formula & space group & case & method & acceptor charge transition level referenced to the VBM [eV] & min(E$_T$ − E$_V$, E$_C$ − E$_T$) for the deepest defect level [eV] \\
\hline
cubic RuO$_4$ & - & sulfur on the ruthenium site (S$_{\mathrm{Ru}}$) & r²SCAN+rVV10, against HSE06's band edges & 2.82 & 0.74 \\
ZnCdSi$_2$As$_4$ & I$\bar{4}$ & indium on the silicon site (In$_{\mathrm{Si}}$) & r²SCAN, against HSE06's band edges & 0.03 & 0.03 \\